Simulation summary

r2SCAN gives monoclinic O8Ti3Zn2 (C2/m, monoclinic) a calculated smallest valence-to-conduction band separation at the same k-point of 2.84 eV.

r2SCAN gives antiferroelectric orthorhombic HfO3Pb an electron density-of-states effective mass of 0.38 m0, an electron effective mass in the lightest direction of 0.25 m0, a heaviest principal electron mass of 0.54 m0, a vertical energy gap from the conduction band edge to the next band up of 1.16 eV, a DOS effective mass m_d* for holes of 1.32 m0 and a lowest hole effective mass in any crystal direction of 0.64 m0.

HSE06 predicts that orthorhombic Ca3H2Sn (Cmcm, orthorhombic) has a calculated bandgap of 0.56 eV.

r2SCAN gives Rb2HgO2 (I4/mmm) a formation energy per atom of -1.16 eV atom⁻¹.

r2SCAN gives MgCd(SCN)4 (Pc) a calculated smallest valence-to-conduction band separation at the same k-point of 4.33 eV.

r2SCAN gives Na7SbS6 (R3) (gap: HSE06, wavelength: 480, thickness: 500) a calculated Kane energy parameter of the lowest vertical band-to-band transition of 0.24 eV.

r2SCAN predicts that orthorhombic Nd2O5Ti (Pnma, orthorhombic) has a formation energy per atom of -3.63 eV atom⁻¹.

Boltzmann equation in r2SCAN predicts that tetragonal CaCrO4 (I41/amd, tetragonal) (temperature: 300) has a Tr(κ_L)/3 at 300 K from DFT (r2SCAN) and the Boltzmann transport equation of 5.06 W m⁻¹ K⁻¹.

r2SCAN predicts that monoclinic BrLaS (P21/c, monoclinic) has an optical dielectric constant of 4.82, a lowest optical phonon frequency at Γ of 41 cm-1, a maximum zone-center phonon frequency with LO-TO splitting of 321 cm-1 and an average frequency of the IR-active modes of 109 cm-1.

HSE06 predicts that RbNa3TiS4 (P-43m) has a magnetic moment per atom of 0.00 μB per atom.

r2SCAN+U gives tetragonal BeF6FeK2 (I4/mmm, tetragonal) a magnetic moment per atom of 0.00 μB per atom.

isotropic Eliashberg theory in r2SCAN gives tetragonal Al8Cu3Pb2Tl2 (I4/mmm, tetragonal) a superconducting transition temperature from isotropic Eliashberg theory of 1.6 K.